Benchmark for NaCaMn3Si5O14(OH) (P-1)

Density: calculated: r2SCAN+U 3.48 g/cm³ | experiment: 3.46 g/cm³ (marsturite, measured specific gravity, natural sample); 3.465 g/cm³ (marsturite, calculated from X-ray cell)